{"formula": "BaK2O7Ta2", "sg": "#139", "case": "P = 8 GPa", "xc": "TPSSh", "calculated smallest direct gap [eV]": 3.388}
{"formula": "Mo2PtTi3", "sg": "#123", "case": "P = 2 GPa", "xc": "HISS", "near-Fermi-level density of states (DOS, window half-width ≈ 0.2 eV) [states/eV per atom]": 0.802}
{"formula": "Se2Sn", "sg": "#122", "case": "uniaxially strained by -4.5% along [110], zero transverse strain", "xc": "DFT (PBEsol)", "remark": "doubtful: it relaxed to a cell whose proportions differ from the given one's by over 8%", "calculated smallest direct gap [eV]": 0.906, "experiment": "unstrained Se2Sn (CdI2 type (C6), P-3m1): smallest direct gap 1.62 eV (direct transition, optical absorption)"}
{"formula": "InGa5P5As", "sg": "P3m1", "xc": "DFT (r2SCAN)", "softest optical mode frequency at q = 0 (negative if unstable) [cm^-1]": 44.22, "directionally averaged lattice thermal conductivity κL at 300 K [W/mK]": 32.81, "basal-plane (⊥ c) lattice thermal conductivity at T = 300 K [W/mK]": 38.33, "average lattice thermal conductivity of the isotopically pure crystal at 300 K [W/mK]": 33.98}